First-principles data

[r2SCAN meta-GGA] GaSe, sheet: lattice parameter a = 3.780 Å, vertical height h between the lowest and highest atoms = 4.734 Å